Y5RuAg4 [P4/mmm] was studied in r2SCAN, where its d_NN(Y–Ru) equals 2.99 Å and its d_NN(Y–Ag) equals 3.11 Å.
MnSn [P6/mmm] was studied in r2SCAN, where its smallest manganese–manganese separation d_min equals 2.76 Å and its d_NN(Mn–Sn) equals 2.76 Å.
Within r2SCAN, Mo5W2 [R-3m] is found to have a smallest molybdenum–molybdenum separation d_min of 2.73 Å, a d_NN(W–Mo) of 2.73 Å and a smallest tungsten–tungsten separation d_min of 2.73 Å.
Within r²SCAN+U, VTl2RbF6 [P2_1/c] is found to have a d_NN(V–F) of 1.93 Å, a d_NN(Tl–F) of 2.64 Å and a d_NN(Rb–F) of 2.73 Å.